{"compound": "bare Rh(111)", "system": "surface Rh atom (bonded to H and 9 Rh, and to Si of the adsorbate; 0.1 Å above the adsorbate-free surface's top heavy atom; one of 2 alike) beside reacted SiH2Cl2 (split into Cl2Si (on Rh) and 2 × H (on Rh)), coverage 1.01 per nm²", "method": "r2SCAN+rVV10", "remark": "other products may be lower", "bond length Rh-H [Å]": 1.78, "shortest bond length Rh-Rh [Å]": 2.68, "longest bond length Rh-Rh [Å]": 2.75, "bond length Rh-Si (to the adsorbate) [Å]": 2.26}